Computed values

hexagonal VAgS2 (P6_3/mmc, #194) | MACE-MPA-0 (machine-learned potential) | E_f -0.6 eV atom⁻¹
YAlO2S (P4mm) | SevenNet-l3i5 (machine-learned potential) | C44 47.37 GPa | ν_VRH 0.259 | aggregate compressional wave velocity VP 7.043 km s⁻¹ | transverse sound velocity vt of the polycrystalline aggregate 4.020 km s⁻¹ | θD^el 542.5 K
rhombohedral FeSc3Se6 (R-3, #148) | r²SCAN | B0 65 GPa
tetragonal AgLiB2S4 (I-4, #82), +2.25% shear deformation between [110] and [001] | HSE | average electron effective mass 0.42 m_0
Mn3Pt (Pm-3n) | LAK | E_f -0.3 eV atom⁻¹
orthorhombic Cd2Mg2CsAs3 (Pmmm, #47) | v2-sregTM | average electron effective mass 0.12 m_0
trigonal Mo2InCsO8 (P-3m1, #164), +2.4% [11-20] uniaxial strain | SCAN0 | calculated Eg^dir 6.849 eV
Ga3NBi2 (P4/mmm) | GGA-PBEsol | lowest Γ-point phonon frequency excluding acoustic modes (imaginary reported as negative) -278.8 cm-1
D022 NbAl3 (I4/mmm), -2% biaxial strain in the (110) plane | LDA | V/N 15 Å3/atom
tetragonal SnInMgSb (P4mm, #99), +1.5% [001] uniaxial strain | GGA-PBEsol | V/N 25 Å3/atom
tetragonal GaCuPd2 (P4/mmm, #123), +1.6% (001) biaxial strain, out-of-plane dimension fixed | HSE | calculated band-gap energy 0.0 eV
orthorhombic CoAl (Pnma, #62) | optB88-vdW | N(E) within ~0.2 eV of EF 0.880 states/eV per atom
trigonal MoW2Se2Te4 (P3m1, #156) | OFR2 (remark: doubtful: it includes the strain energy of another functional's geometry) | E_f -0.3 eV atom⁻¹
rhombohedral GaRuH6 (R-3, #148) | PBEsol+SOC | magnetization M 0.1 μB per atom
rhombohedral Mo3Te4 (R-3, #148) | GGA-PBEsol | GH 16.95 GPa | Young's modulus E in the Hill approximation 44.93 GPa | C11 71.33 GPa | C12 26.59 GPa | C13 33.60 GPa | C33 57.26 GPa
NaAgH2S2 (Pm) | SCAN | average electron effective mass 0.30 m_0